First-principles data

Compound	Space group	System	Functional	Remark	Result
gaseous InH2(NHtBu)⁻	-	doublet, anion of: (tert-butylamido)dihydridoindium	ωB97X-D3(BJ)	-	In–H distance (center to ligand) 1.789 Å; In–N distance 2.145 Å; ∠H–In–H 113 °; smallest H–In–N bond angle 102 °; maximum bond angle θ(H-In-N) 109 °
reaction Mo(cyclo[C(CHCH3)CHCHCHCHCH])(PhEt)* → Mo(PhEt)* + cyclo[C(CHCH3)CHCHCHCHCH]* on Mo(321)	-	PhEt: ethylbenzene	r2SCAN+rVV10//rev-vdW-DF2	this method puts whole depositions too far uphill; close to its periodic image, so may depend on the cell's size	ΔE_rxn (species adsorbed separately) -0.71 eV
Ti at the coincidence interface of Mo(110) with N-terminated TiN(111)	-	one solute atom per 0.98 nm², matched at 14:13 surface cells, rotated by 0.8°, TiN strained by 0.2% and -2.7%	RPBE	not checked against measurements; an idealized interface, with no sites tried inside the TiN	segregation energy at the most stable site, relative to a substitutional site in bulk Mo (negative = favorable segregation) -1.17 eV
tetragonal Zr₂Si	I4/mcm	r2SCAN structure	r2SCAN+SOC + Boltzmann transport with a constant mean free path	not checked against measurements	three-axis-averaged transverse orbital Δρ/ρ(0) at Bℓ = 100 T nm (ℓ the mean free path) 2.0 %; three-axis-averaged transverse orbital Δρ/ρ(0) at Bℓ = 1000 T nm (ℓ the mean free path) 64 %; longitudinal orbital MR (three-axis average, field × mean free path = 100 T nm) 0.80 %; longitudinal orbital MR (three-axis average, field × mean free path = 1000 T nm) 13 %
orthorhombic Al₄Pt₄Ba₃	Cmcm	r2SCAN structure, axes b < a < c	DFT (r2SCAN)	-	ballistic-limit conductance per cross-sectional area, current crossing the (111) plane 0.261 ×10¹⁵ S/m²
monoclinic ZrHfO₄	Pc	W substitutional on Hf (W_Hf), net spin 1 μB at charge -3 and 0 μB at charge -4	HISS + one-dimensional multiphonon theory with HSE06 coupling	the repulsion is overstated; such values missed their lab check badly, and real capture can be far faster	direct multiphonon-emission cross section for conduction-band electron capture at 300 K, q = -3 2.5e-22 cm²
ligand dissociation step CpAl(CH₃CH(CH₂)CH₃) → Al(CH₃CH(CH₂)CH₃) + Cp on NiAl(110) (Al/Ni-terminated, all species adsorbed)	-	-	RPBE//rev-vdW-DF2	the saddle is mainly another motion than the bond's breaking	activation energy (Ea) relative to the adsorbed reactant state 0.44 eV
rocksalt TaC	-	Al substitutional on Ta (Al_Ta)	RPBE	not checked against measurements	triply degenerate eigenvalue of the elastic dipole tensor (> 0 for dilatation of the crystal) -5.0 eV
gas-phase dissociative ionization e⁻ + SnCl3(SMe) → SnCl2(SMe)⁺ + Cl + 2 e⁻	-	-	ωB97M-V//ωB97X-D3(BJ)	not checked against measurements	thermochemical threshold at 0 K 11.45 eV
Co(EtCp) adsorbed on Co(0001)	-	-	rev-vdW-DF2	this method missed its lab check	energy of formation from Co(s), CH₄(g) and H₂(g) 6.11 eV
Si2N2O	Cmc21	F on O's site next to a vacancy of O, charge +1	DFT (r2SCAN)	-	mean Bader charge on 2 N atoms at 2.5 Å from the defect centre -2.29 e; mean Bader charge on the 2 Si atoms in the lower-valued of 2 groups at 2.8 Å from the defect centre 2.30 e; average Bader charge of 2 Si atoms 2.8 Å from the defect center (higher-valued of 2 types at that distance) 3.10 e; mean Bader charge on 2 N atoms at 2.9 Å from the defect centre -2.30 e; mean Bader charge on 2 N atoms at 3.1 Å from the defect centre -2.30 e; mean Bader charge on 2 N atoms at 4.0 Å from the defect centre -2.29 e
hexagonal BeHfSi	P6₃/mmc	r2SCAN structure	r2SCAN+SOC	-	ballistic-limit conductance per cross-sectional area, current crossing the (0001) plane 0.131 ×10¹⁵ S/m²; ballistic-limit conductance per cross-sectional area, current crossing the (101̄0) plane 0.114 ×10¹⁵ S/m²; ballistic-limit conductance per cross-sectional area, current crossing the (112̄0) plane 0.113 ×10¹⁵ S/m²; ballistic-limit conductance per cross-sectional area, current crossing the (101̄1) plane 0.119 ×10¹⁵ S/m²
ZB InP	-	B at an interstitial site (Bᵢ), in the lowest form on its migration path	DFT (r2SCAN)	a rival form or path lies close; this method missed its lab check	lowest diagonal component of the elastic dipole tensor in its principal axes, for charge state +1 and a Fermi level at the valence band edge (positive if it swells the crystal) 6.9 eV; second-largest principal value of the elastic dipole tensor Pij at q = +1 with the Fermi level at the valence band edge (positive sign for expansion) 6.9 eV; most positive principal value of the elastic dipole tensor for charge state +1, Fermi level pinned at the VBM (positive for an expansive defect) 12.6 eV
cubic Si	Fd3̄m	Se_Si at the (111) extrinsic stacking fault, charge 0	r2SCAN (VASP)	-	Bader charge of Se at the site nearest the fault plane -0.8 e; closest selenium–silicon contact at the position nearest the plane of the fault 2.497 Å; off-center displacement of Se at the site closest to the fault plane 0.00 Å; QTAIM charge of Se at a site remote from the fault -0.8 e; d_min(Se–Si) far from the fault 2.545 Å; off-site shift Δr(Se) at a site remote from the fault 0.00 Å
YAG (Al₅Y₃O₁₂)	Ia3̄d	Ti at an interstitial site (Tiᵢ)	hybrid DFT (HSE06)	a lower state may be missing; less sure for a partly filled d or f shell; the host's gap may be too narrow; this method missed its lab check	transition level (3+/4+) above Ev 2.64 eV; transition level (3+/4+) below Ec 3.66 eV; triple donor level (2+/3+) above Ev 4.15 eV; triple donor level (2+/3+) below Ec 2.14 eV; transition level (0/2+) above Ev 5.66 eV; transition level (0/2+) below Ec 0.63 eV
gas-phase reaction GeCl3(OCH2CF3) → GeCl3 + OCH2CF3	-	-	a collision-limit estimate on r2SCAN-D4//PBE0-D3(BJ)	not checked against measurements	maximum possible log10 k∞ at 200 °C, k∞ in s⁻¹ -16.0; maximum possible log10 k∞ at 300 °C, k∞ in s⁻¹ -9.7; maximum possible log10 k∞ at 400 °C, k∞ in s⁻¹ -5.2
β-Si3N4(0001) with 6.0 NH2 and 6.0 NH per nm²	-	N atom (in C3H9AlNO; bonded to 2 H and Al) of the adsorbed product of the step N-AlMe(OiPr)* + NH3 → N-Al(NH2)(OiPr)* + CH4 (earlier: AlMe2(OiPr) monomer binds at N-H and loses Me as CH4), coverage 0.67 per nm²	r2SCAN ΔSCF on r2SCAN+rVV10 geometries	not checked against measurements; the product may have lower forms	N 1s BE shift from N with 3 bonded H neighbors in NH₃ vapor -4.04 eV; initial-state contribution to the N 1s core-level shift relative to N bonded to 3 H in gas-phase NH₃ -1.72 eV; N 1s BE shift due to final-state effects, referenced to N with 3 bonded H neighbors in NH₃ vapor -2.32 eV
reduced-density amorphous InGaZnO₄ (ρ = 5.53 g cm⁻³)	-	O atom (of a hydroxyl; neighbours Ga at 2.09 Å (which has 5 O), In at 2.32 Å (5 O), In at 2.49 Å (6 O); H at 0.982 Å; 0.98 Å from the defect) at interstitial H (charge -1; as a hydroxyl; nearest metals Ga at 2.6 Å, Ga at 2.7 Å, Zn at 2.8 Å, In at 2.9 Å and In at 3.0 Å)	r2SCAN ΔSCF	a learned potential made the glass; metals trap two of the electrons, and in HSE06 such forms are almost never as stable as charge +1; includes a lasting rearrangement of the glass; without the cell's charged background, about 0.2 eV higher per unit of positive charge	O 1s core-level binding energy shift relative to the O average in the defect-free film -0.04 eV
the gas-phase dissociation AuF3 → AuF2 + F	-	-	r2SCAN-D4//ωB97X-D3(BJ)	not checked against measurements	bond dissociation energy D_0 1.84 eV
tetragonal Ga₃Rh	P4₂/mnm	r2SCAN structure	LAK + Boltzmann transport with a constant mean free path	the same calculation in r2SCAN missed its lab check; a component's sign depends on the scattering that is assumed	ordinary RH (B ∥ a, B → 0, 295 K) 6.01 ×10⁻¹⁰ m³/C; initial slope dρ_H/dB of the ordinary Hall resistivity at 295 K for B ∥ c (negative if electron-like) -28.3 ×10⁻¹⁰ m³/C; ordinary RH at 295 K (low-field limit, directional average, negative if electron-like) -5.41 ×10⁻¹⁰ m³/C
BPSG (Si₂₈B₆P₄O₇₅ model, Si:B:P = 14:3:2)	-	one triplet O2 molecule	rev-vdW-DF2 on r2SCAN+rVV10 geometries	not checked against measurements; the glass is a bond-switching model; the search can miss sites where the gas takes an electron or reacts	median Ea for permeation (highest transition state on the easiest route through the glass vs. the free gas, n = 5 cells) 0.61 eV; median diffusion barrier over 5 cells (highest point on the lowest-barrier path through the glass, relative to the lowest-energy site) 0.81 eV
AlN (wurtzite), Ca content 8.33% and Ti content 8.33% of cation sites	-	(0001) film at -2% biaxial strain, one quasi-random Al40Ca4Ti4N48 cell, single domain	DFT (r2SCAN)	the same calculation in r2SCAN+rVV10 missed its lab check	substrate-clamped piezoelectric constant d33,f in the out-of-plane direction 3.46 pm/V
antipolar orthorhombic (Pbca) HfO2	-	clamped to the polar phase's (001) plane at -2% biaxial strain, in its own lowest orientation	HSE06 on r2SCAN+rVV10 geometries	not checked against measurements	calculated band gap Eg 6.02 eV
the aqueous equilibrium [PbF(H2O)3]⁺ ⇌ [PbF(OH)(H2O)2] + H⁺	-	-	ωB97M-V/SMD//B3LYP-D4 with 12 explicit outer waters	this method missed its lab check; the method's mean absolute error on like measurements is 1.6 log units	acid ionization constant (pK_a) at 25 °C 5.9; standard-state reaction Gibbs free energy (25 °C) 33.5 kJ/mol
reaction Al(CH3CH(CH2)CH3)(N(CH3)2)* → Al(CH3CH(CH2)CH3)* + N(CH3)2* on Al-terminated Al3Ti(110)	-	-	r2SCAN+rVV10//rev-vdW-DF2	this method puts whole depositions too far uphill	ΔE_rxn (species adsorbed separately) 0.25 eV
an isolated pair of neutral Na and Mo atoms	-	lowest electronic state found, head-on collision, by centre-of-mass energy	scalar-relativistic LDA	not checked against measurements	minimum approach distance at an energy of 1 eV 2.036 Å; minimum approach distance at an energy of 3 eV 1.831 Å; minimum approach distance at an energy of 10 eV 1.529 Å; minimum approach distance at an energy of 30 eV 1.250 Å; minimum approach distance at an energy of 100 eV 0.949 Å; minimum approach distance at an energy of 300 eV 0.697 Å
Ge-I	-	Ca on a lattice site (Ca_Ge), charge -2, Ca relaxed off the site, like an interstitial beside a vacancy	PBEsol (partly with r2SCAN force constants) + T-matrix	not checked against measurements; from a small supercell, whose images affect the defect strongly; the host's gap nearly or wholly closes in this functional; rough, as an atom is too loosely held to be harmonic; sensitive to a small gap between the defect's levels	phonon frequency at the scattering resonance 1.1 THz
Cu2Cd Laves phase	P63/mmc	r2SCAN structure	hybrid DFT (HSE06)	-	a-axis ρ₀λ figure of merit in the constant-mean-free-path approximation 8.45 ×10⁻¹⁶ Ω m²; ρ₀λ product along c (constant mean free path approximation) 11.8 ×10⁻¹⁶ Ω m²; constant-mean-free-path ρλ (harmonic mean over the three principal axes) 9.33 ×10⁻¹⁶ Ω m²
oxygen vacancy near the Si₄O₅N₂/Si(001) interface	-	1.9 Å into the amorphous Si4O5N2 from interface 1, total charge 0, reaction: among the atoms of Si-Si + H2O, a step that breaks Si-Si and O-H and forms Si-H and Si-H	r2SCAN + transition-state theory with a kT/h prefactor	one path at one site in one model; a more direct path may be much lower; not checked against measurements	lg(kf/s⁻¹), ZPE-corrected, at 125 °C 4.3; lg(kf/s⁻¹), ZPE-corrected, at 400 °C 8.0; log10(k_rev/s⁻¹) with zero-point energy correction at 125 °C 4.9; log10(k_rev/s⁻¹) with zero-point energy correction at 400 °C 8.4
MoO₂Br₂ + SiH₂Cl₂ → MoH(O)₂Br + SiHBrCl₂ (gas-phase ligand exchange)	-	-	ωB97X-D3(BJ)	-	length of the newly formed Mo–H bond in the first product 1.70 Å; Mayer bond order between the newly bonded Mo and H atoms in the first product 0.93; Hirshfeld stockholder charge on the first product's molybdenum atom 0.83 e; interatomic distance R(Si-Br) of the newly created bond in the second product 2.19 Å; Mayer bond order of the new Si-Br bond in the second product 1.21; q_Hirshfeld(Si) in product 2 0.33 e
amorphous InZnO_x (In/Zn = 5/1)	-	O atom (bonded to 4 In; 3.32 Å from the defect) at an O vacancy (charge 0; the missing O was bonded to 4 In; nearest metals In at 2.0 Å, In at 2.1 Å, In at 2.3 Å, In at 2.4 Å and In at 3.5 Å)	HSE06 on r2SCAN geometries	such values missed their lab check; a learned potential made the glass; it may ionize in a larger cell	NQCC C_Q for ¹⁷O 3.02 MHz
gaseous S2F2	-	name: disulfur difluoride	ωB97X-D3(BJ)	-	Hirshfeld charge q(F) per atom -0.14 e; Hirshfeld charge q(S) per atom 0.14 e